Computed values

Hf2ZrTiN4 (space group P2/m), O substituting for N (next to 3 Hf, 2 Ti and 1 Zr), 12.5% O; DFT (PBE); mean density of states in a window of roughly ±0.4 eV centred on EF 0.336 states/eV per atom